{"formula": "YGa₂N₃", "sg": "P2₁/m", "xc": "PBE", "E_form [eV per atom]": -0.60}
{"formula": "Ge2SbGaTe5", "sg": "P3m1", "case": "P3m1 order with 30% unlike pairs", "xc": "SCAN", "remark": "doubtful: it includes the strain energy of another functional's geometry", "E_form [eV per atom]": -0.05}
{"formula": "HfMoN2", "sg": "P4/nmm", "xc": "revPBE", "remark": "doubtful: it includes the strain energy of another functional's geometry", "E_form [eV per atom]": -0.74}
{"formula": "Pb2HfTiO6", "sg": "Fm-3m", "xc": "r2SCAN", "E_form [eV per atom]": -2.70}
{"formula": "Pb₃HgS₃Se", "sg": "Pm", "xc": "PBEsol", "E_form [eV per atom]": -0.33}
{"formula": "GaAlS₃", "sg": "Cm", "xc": "PBE+D3(BJ)", "remark": "doubtful: it includes the strain energy of another functional's geometry", "E_form [eV per atom]": -0.93}
{"formula": "Ca₃Ga₂O₅Cl₂", "sg": "I4/mmm", "xc": "PBE+D3", "remark": "doubtful: it includes the strain energy of another functional's geometry", "E_form [eV per atom]": -2.40}
{"formula": "Pb3ZrTi2O9", "sg": "P4mm", "xc": "PBE", "E_form [eV per atom]": -2.37}
{"formula": "Sn₃CdO₄", "sg": "P4mm", "xc": "PBE+rVV10L", "remark": "doubtful: it includes the strain energy of another functional's geometry", "E_form [eV per atom]": -1.20}
{"formula": "CoAl₇", "sg": "Pmmm", "xc": "MACE-MPA-0 (machine-learned potential)", "E_form [eV per atom]": -0.10}
{"formula": "CdCu₃S₂Se₂", "sg": "P3m1", "xc": "SCAN", "remark": "doubtful: it includes the strain energy of another functional's geometry", "E_form [eV per atom]": -0.29}
{"formula": "TaWC₂", "sg": "Imma", "xc": "PBE", "E_form [eV per atom]": -0.20}